Simulation summary

Compound; Symmetry; System; Functional; Remark; Result
bare Ru(0001) surface; -; ordered monolayer of the carboxylic acid C19H38O2 (R-COOH → RCOO* + ½ H2, R = octadecyl), areal density 3.97 nm⁻², 1-molecule supercell; rev-vdW-DF2; "this kind of calculation missed its lab check; such tilts were far too large"; tilt of the tails from the surface normal 47 degrees
amorphous ternary oxide containing gallium and zinc in a mole ratio of 2 to 1; -; "O atom (bonded to 3 Ga; 2.83 Å from the defect) at an O vacancy (charge 0; the missing O was bonded to 2 Ga and 1 Zn; nearest metals Zn at 1.5 Å, Ga at 1.6 Å, Ga at 1.8 Å, Ga at 3.1 Å and Ga at 3.3 Å)"; DFT (r2SCAN); "such values missed their lab check; a learned potential made the glass"; "quadrupole coupling C_Q of ¹⁷O 5.39 MHz; field-gradient asymmetry η 0.58"
amorphous ternary oxide containing indium and gallium in a mole ratio of 2 to 1; -; "O atom (of a hydroxyl; neighbours In at 2.10 Å (which has 6 O), In at 2.12 Å (6 O); H at 0.982 Å; 0.98 Å from the defect) at interstitial H (charge +1; as a hydroxyl; nearest metals In at 2.5 Å, In at 2.5 Å, In at 2.6 Å, In at 2.9 Å and Ga at 3.0 Å)"; HSE06 ΔSCF on r2SCAN geometries; "a learned potential made the glass; without the cell's charged background, about 0.2 eV higher per unit of positive charge"; core-level O 1s binding-energy shift (relative to its element's mean in the defect-free film) 0.88 eV
Co(0001) clean surface; -; reaction SiCl4 → SiCl3* + Cl* (dissociative adsorption), 0.84 nm² simulation cell; rev-vdW-DF2//r2SCAN+rVV10; r2SCAN+rVV10 missed its lab check on barriers; "activation barrier (from the adsorbed state) 0.47 eV; transition-state energy (relative to the separated reactants) 0.06 eV; overall barrier (largest rise from any state to a later one) 0.47 eV"
the aqueous cleavage of the Hf-O bond of Hf(OH)3-OHf(OH)3 (a cluster model of HfO2) by HF with H3O⁺; -; 3 further explicit waters, etchant at 1 mol/L, its parts already together, a path on which the metal first binds the new group; LC-ωPBE-D3(BJ)/SMD//B3LYP-D4; "this method missed its lab check; includes the metal's uptake of water; the metal may hold too few waters; forms with a further bridge, which can be much lower, were left out"; Gibbs energy of the second transition state relative to the separated reactants (Hf-O breaks, 25 °C) -144.7 kJ/mol
bare CoSi2(111), ending in a Si-Co-Si trilayer; -; ordered monolayer of the amine C8H19N (R-NH2 → RNH2*, R = octyl), areal density 4.1 nm⁻², 2-molecule supercell; rev-vdW-DF2; "this kind of calculation missed its lab check; not every molecule is bonded to the surface"; monolayer thickness (from the uncoated surface's top atom to the molecules', not counting H) 9.9 Å
amorphous In-Zn oxide (In:Zn = 5:1); -; "O atom (neighbours In at 2.13 Å (which has 6 O), In at 2.24 Å (5 O), In at 2.25 Å (5 O), In at 2.31 Å (5 O); 2.89 Å from the defect) at an O vacancy holding two H (charge 0; as two H on metals; the missing O was bonded to 3 In; nearest metals In at 2.0 Å, In at 2.1 Å, In at 2.2 Å, In at 3.3 Å and Zn at 3.3 Å)"; HSE06 ΔSCF on r2SCAN geometries; "not checked against measurements; a learned potential made the glass"; core-level O 1s binding-energy shift (relative to its element's mean in the defect-free film) 0.16 eV
otherwise hydrogen-terminated 4H-SiC(0001̄) surface with steps one bilayer high; -; reaction H(g) + CH3* → CH4(g) (abstraction by a radical) at a surface Si atom at a step's edge, H on an adjacent Si, 2.62 nm² surface cell; HSE06-D3(BJ)//r2SCAN+rVV10; r2SCAN+rVV10 missed its lab check on barriers; "activation barrier (from the adsorbed state) 0.89 eV; transition-state energy (relative to the separated reactants) 0.85 eV; reverse barrier (from the adsorbed products) 2.00 eV; overall barrier (largest rise from any state to a later one, desorption included) 0.89 eV"
near-interface V_O at the cation-terminated In₀.₅Ga₀.₅As(001)/Al₂O₃ interface; -; 0.0 Å into the amorphous Al2O3 from interface 2, the lower cation-terminated (001) face of In0.5Ga0.5As against Al2O3, total charge +1, reaction: H in the O vacancy → the vacancy + H on a nearby anion; HISS; "one path at one site in one model; the products have a lower arrangement; not checked against measurements"; "reverse barrier 0.92 eV; reaction energy (final less initial state) 1.12 eV"
Si₂H₆* → SiH₃SiH₂* + H* on Ni/Si-terminated NiSi(111) with 1.9 Me-amd per nm²; -; 1.54 nm² cell, Me-amd: N,N'-dimethylacetamidinate; rev-vdW-DF2; "this method missed its lab check on clean surfaces' barriers; the layer rearranges into a higher form than its reference, and a lower one may exist; the search may have missed a lower arrangement of the layer; getting through the layer probably has a higher barrier"; "reverse activation barrier from the separately adsorbed products 1.32 eV; energy of the transition state relative to the gas-phase reactant -0.26 eV"
alpha-aluminium oxide; -; interstitial nickel, charge +2, spin 1, about S6 symmetry, nucleus: Al with 6 O at 1.81 to 2.08 Å, 2.83 Å from the atom with the most spin, mean of 6 alike; r2SCAN on HSE06 geometries; -; net spin on the atom (in its Voronoi cell) -0.001 electrons
a 6-atom Re cluster on Pt(111); -; unreacted with the surface; RPBE; the same calculation in r2SCAN+rVV10 missed its lab check; energy of the heaped or upright form less the flat-lying form 0.23 eV
amorphous ternary oxide containing gallium and zinc in a mole ratio of 1 to 5; -; "O atom (bonded to 4 Zn; 3.45 Å from the defect) at an O vacancy (charge +2; the missing O was bonded to 1 Ga and 2 Zn; nearest metals Zn at 2.0 Å, Zn at 2.7 Å, Ga at 2.7 Å, Zn at 2.8 Å and Zn at 3.0 Å)"; LAK on r2SCAN geometries; "such values missed their lab check; a learned potential made the glass; includes a lasting rearrangement of the glass"; quadrupole coupling C_Q of ¹⁷O 2.05 MHz
wurtzite gallium mononitride; -; substitutional zinc on the gallium site next to substitutional iron on the gallium site, charge 0, spin 2, about C1 symmetry, nucleus: Ga with 4 N at 1.94 to 1.97 Å, 3.21 Å from the atom with the most spin; DD-PBE0 on HSE06 geometries; -; "quadrupole coupling eQVzz/h of ⁶⁹Ga 9.26 MHz; net spin on the atom (in its Voronoi cell) 0.012 electrons"
hexagonal La2O3; P-3m1; Si on La's site next to a vacancy of O, charge +2, at a 6-fold site of O, C1 but nearly Cs symmetry, local vibrational mode: the 2nd highest of 4, mainly a stretch of O-Si; PBEsol at r2SCAN's lattice; its lab check passed, but had no case like this; harmonic wavenumber 826 cm-1
a-InGaZnO₄ (cooling rate 3 K/ps); -; "O atom (neighbours Ga at 1.82 Å (which has 4 O), Zn at 2.04 Å (4 O), In at 2.15 Å (5 O); 4.0 Å from the defect) at an O vacancy (charge 0; the missing O was bonded to 2 In and 1 Zn; nearest metals Zn at 1.6 Å, In at 1.9 Å, In at 1.9 Å, Ga at 3.3 Å and Zn at 3.6 Å)"; r2SCAN with half a core hole; "such values missed their lab check; a learned potential made the glass"; "shift of the onset of the O K-edge absorption (relative to the same atom without the defect) -0.39 eV; shift of the centroid of the O K-edge absorption (relative to the same atom without the defect) -0.06 eV"
α-cristobalite SiO₂(101) surface with 4.9 single silanol groups/nm²; -; reaction O-H* + SiMe2Cl2 → O-SiMe2Cl* + HCl (first ligand exchange), computational cell spanning 1.63 nm^2; r2SCAN+rVV10; so low a frequency is only rough; lower bound on the transition state's imaginary frequency 87 cm-1
gas-phase formation of RuCl₃I and SiH₂ClI from RuCl₄ and SiH₂I₂ via ligand exchange; -; -; transition-state theory with Eckart tunneling on ωB97M-V//ωB97X-D3(BJ); "not checked against measurements; a ground state's spin is unsure; part of the path wasn't followed, so the barrier may be higher"; "log10 of the reaction probability per collision (100 °C, high-pressure limit) -15.4; log10 of the reaction probability per collision (200 °C, high-pressure limit) -13.3; log10 of the reaction probability per collision (300 °C, high-pressure limit) -11.9; log10 of the reaction probability per collision (400 °C, high-pressure limit) -10.9"
initially bare Mo(100), then modified (added Cl: 7.6 per nm²); -; recoil ejection of Cl from the surface, kick along the outward normal to the Cl atom, which has 2 Cl-Mo bonds to the surface and is outermost, 0.79 nm² cell at 0 K, one trajectory after a recoil of 4.761 eV; r2SCAN molecular dynamics; -; "rise of the Cl (at 10.32 fs) 0.51 Å; rise of the Cl (at 22.79 fs) 1.04 Å; rise of the Cl (at 37.9 fs) 1.57 Å; rise of the Cl (at 53.11 fs) 2.01 Å; rise of the Cl (at 74.75 fs) 2.55 Å"
bare Cu(110) surface; -; ordered monolayer of the amine C18H39N (R-NH2 → RNH2*, R = octadecyl), areal density 3.72 nm⁻², 1-molecule supercell; optB88-vdW on rev-vdW-DF2 geometries; "not checked against measurements; noisy by about 0.05 eV"; work function of the uncoated surface 4.76 eV
amorphous ternary oxide containing indium and zinc in a mole ratio of 1 to 5; -; "O atom (neighbours Zn at 1.90 Å (which has 3 O), Zn at 1.98 Å (4 O), Zn at 2.02 Å (4 O), In at 2.44 Å (6 O); 2.45 Å from the defect) at an O vacancy (charge +2; the missing O was bonded to 4 Zn; nearest metals Zn at 2.0 Å, Zn at 2.1 Å, Zn at 2.3 Å, Zn at 2.5 Å and Zn at 3.3 Å), broadening of 1 eV, energy axis shifted so the ZnO peak matches experiment"; LAK with a full core hole on r2SCAN geometries; "not checked against measurements; a learned potential made the glass; includes a lasting rearrangement of the glass"; "peak cross-section of the O K-edge absorption (1st of 3 peaks) 0.86 Mb; peak cross-section of the O K-edge absorption (2nd of 3 peaks) 0.91 Mb; peak cross-section of the O K-edge absorption (3rd of 3 peaks) 0.35 Mb"
titanium monosilicide; Pnma; substitutional silver on the titanium site, Δμi ≤ 0 and vacancy E_f ≥ 0 as the only bounds on the rich limits, no limits from other compounds; optB86b-vdW on r2SCAN geometries; not checked against measurements; "solution energy (Ti-rich, Ag from bulk Ag) 3.33 eV; solution energy (Si-rich, Ag from bulk Ag) 1.79 eV"
the reaction cyclo[CH2CH2CH2CH2CH2CH2]* → cyclo[CH2CH2CH2CH2CH2CH]* + H* on Si/Ti-terminated Ti5Si3(0001); -; -; RPBE//rev-vdW-DF2; "the program warned about an electronic state; the reactant is unbound in this method, so this means little"; activation barrier from the adsorbed reactant 0.80 eV
hafnium zirconate; Pc; substitutional tantalum on the hafnium site next to substitutional carbon on the oxygen site, polar orthorhombic phase, Hf and Zr in alternate (001) planes, charge 0, spin 1/2, on the O site with 2 Hf and 1 Zr at a mean 2.11 Å, about C1 symmetry, nucleus: O with 1 Hf at 2.13 Å, 2 Zr at 2.15 to 2.28 Å and 1 Ta at 2.21 Å, 2.73 Å from the atom with the most spin; r2SCAN on HSE06 geometries; "this charge is never the stable one; in a test radical the isotropic part was over 25% off the all-electron value"; "isotropic ¹⁷O hyperfine coupling a -24.6 MHz; axial ¹⁷O hyperfine coupling b (A∥ = a + 2b) -6.56 MHz"
free-standing ZrO₂ slab (parent phase: antipolar orthorhombic Pbca, orientation: (100), cation layers: 6); -; indexing cell: 10.1 × 5.3 × 5.1 Å, adsorbate: O (as peroxide), coverage per face: 1 O per 27 Å² cell; PBEsol on r2SCAN+rVV10 geometries; "not checked against measurements; the bare film is only metastable"; energy change from the bare film (per O added as a peroxide, taking up O2, negative if favorable) 0.128 eV
the aqueous conversion of [Co(C6H8N3O2)(H2O)3]⁺ (octahedral, quartet, ligand bound by 1 amine N, 1 carboxyl O and 1 ring N, protonated at ring N) to [Co(C6H8N3O2)(H2O)4]⁺ (octahedral, quartet, ligand bound by 1 amine N and 1 ring N, protonated at ring N); -; "balanced by liquid water; ligand, in any protonation state: L-histidinate"; r2SCAN-D4/SMD//B3LYP-D4 with no outer waters; not checked against measurements; standard Gibbs energy change at 25 °C 19.7 kJ/mol
post-reaction complex of the ligand exchange InF₃ + SiH₂I₂ → InF₂I + SiH₂FI in the gas phase; -; multiplicity = 1; ωB97X-D3(BJ); -; "In-F distance (bond that the reaction breaks) 4.03 Å; In-F Mayer bond order (bond that the reaction breaks) 0.00; Si-I distance (bond that the reaction breaks) 5.66 Å; Si-I Mayer bond order (bond that the reaction breaks) 0.00; In-I distance (bond that the reaction forms) 2.59 Å; In-I Mayer bond order (bond that the reaction forms) 1.09"
interstitial H in amorphous In-La-O with an In/La atomic ratio of 5/1; -; charge +1, as a hydroxyl whose O is bonded to In at 2.28 Å, In at 2.35 Å, La at 2.79 Å, La at 2.85 Å, with the next O 1.84 Å from H; DFT (r2SCAN); "a learned potential made the glass; this method's wavenumbers just missed their lab check"; "harmonic O-H stretch wavenumber 3291 cm-1; O-H bond length 0.987 Å; Bader charge of H 0.59 e"
zinc-blende CdTe; F-43m; C on Cd's site; DD-RSH-CAM; -; "distance from the C atom to its nearest neighbour, Te (charge +2) 2.26 Å; displacement of the C atom from the lattice site (charge +2) 0.03 Å; distance from the C atom to its nearest neighbour, Te (charge +1) 2.31 Å; displacement of the C atom from the lattice site (charge +1) 0.03 Å; distance from the C atom to its nearest neighbour, Te (charge 0) 2.39 Å; displacement of the C atom from the lattice site (charge 0) 0.06 Å"
SiHCl₃ + (CH₃)₃CNH₂ → SiHCl₂NHC(CH₃)₃ + HCl (gas-phase protonolysis); -; -; CCSD(T)//ωB97X-D3(BJ); -; reaction enthalpy at 298 K 14.0 kJ/mol
wurtzite GaN with 25% Be and 25% Ge on the cation sublattice; -; fully relaxed, single Ga₂₄Be₁₂Ge₁₂N₄₈ SQS; hybrid DFT (HSE06); not checked against measurements; "lattice constant a 3.083 Å; lattice constant c 5.013 Å"
amorphous ternary oxide containing gallium and zinc in a mole ratio of 1 to 2; -; "O atom (bonded to 4 Zn; 3.02 Å from the defect) at interstitial H (charge -1; as H on metal; nearest metals Ga at 1.6 Å, Zn at 1.7 Å, Zn at 2.8 Å, Ga at 3.1 Å and Zn at 3.4 Å)"; DFT (r2SCAN); "not checked against measurements; a learned potential made the glass; usually not the lowest form at this charge; includes a lasting rearrangement of the glass; without the cell's charged background, about 0.2 eV higher per unit of positive charge; with the core hole its sign may differ"; "initial-state O 1s binding-energy shift (relative to its element's mean in the defect-free film) -0.32 eV; initial-state O 1s binding-energy shift (relative to the same atom without the defect) -0.12 eV"